Calculated properties

compound	symmetry	method	DMC cohesive energy [eV per atom]	observed
fluorcaphite (SrCa₄(PO₄)₃F)	-	diffusion Monte Carlo on cohesion (with LDA's fixed nodes)	5.82	-
Li6O(AsO4)Br	F-43m	diffusion Monte Carlo on cohesion (with LDA's fixed nodes)	4.20	-
double perovskite NaCa₂IO₆	-	diffusion Monte Carlo on cohesion (with LDA's fixed nodes)	4.23	-
ordered Ba₀.₇₅Sr₀.₂₅I₂	I4/mmm, No. 139	diffusion Monte Carlo on cohesion (with LDA's fixed nodes)	3.59	-
C2H6TeSBr4	P-1	diffusion Monte Carlo on cohesion (with LDA's fixed nodes)	3.15	-
antiperovskite Ca₃SbN	-	diffusion Monte Carlo on cohesion (with LDA's fixed nodes)	3.84	-
Ba₃P₁₄	P2₁/c, No. 14	diffusion Monte Carlo on cohesion (with LDA's fixed nodes)	3.67	-
akimotoite (magnesium metasilicate)	R-3, No. 148	diffusion Monte Carlo on cohesion (with LDA's fixed nodes)	5.94	-
Ca₂Si₅N₈	Cc, No. 9	diffusion Monte Carlo on cohesion (with LDA's fixed nodes)	5.807	-
beta-silicon nitride	P6₃/m, No. 176	diffusion Monte Carlo on cohesion (with LDA's fixed nodes)	6.09	Si3N4 (hexagonal): cohesive energy 5.93 eV per atom (atomization energy from thermochemical data at 298 K)
BaMg2S3	Immm	diffusion Monte Carlo on cohesion (with LDA's fixed nodes)	4.23	-
Rb₂BaCl₆	P-1, No. 2	diffusion Monte Carlo on cohesion (with LDA's fixed nodes)	3.37	-
Sr3As4	Fdd2	diffusion Monte Carlo on cohesion (with LDA's fixed nodes)	3.45	-
Ca₃Si₂As₄	P2₁/c, No. 14	diffusion Monte Carlo on cohesion (with LDA's fixed nodes)	3.89	-
NaAlS2	I-42d	diffusion Monte Carlo on cohesion (with LDA's fixed nodes)	4.10	-
double perovskite Sr₂AlSbO₆	-	diffusion Monte Carlo on cohesion (with LDA's fixed nodes)	5.476	-
Cs₃HSe₂O₈ phase III	-	diffusion Monte Carlo on cohesion (with LDA's fixed nodes)	3.66	-
C5H11PN2F4	P-1	diffusion Monte Carlo on cohesion (with LDA's fixed nodes)	4.20	-
wollastonite (calcium metasilicate)	P-1, No. 2	diffusion Monte Carlo on cohesion (with LDA's fixed nodes)	6.31	-
itsiite (Ba₂CaSi₄B₂O₁₄)	-	diffusion Monte Carlo on cohesion (with LDA's fixed nodes)	6.50	-
BaCd₂P₂	P-3m1, No. 164	diffusion Monte Carlo on cohesion (with LDA's fixed nodes)	2.93	-
ScSbTe₃	R3m, No. 160	diffusion Monte Carlo on cohesion (with LDA's fixed nodes)	3.531	-
SrCa₂MgSi₂O₈	P-3, No. 147	diffusion Monte Carlo on cohesion (with LDA's fixed nodes)	6.02	-
wurtzite MgSe	P63mc	diffusion Monte Carlo on cohesion (with LDA's fixed nodes)	3.60	MgSe (phase not stated): cohesive energy 3.43 eV per atom (heats of formation)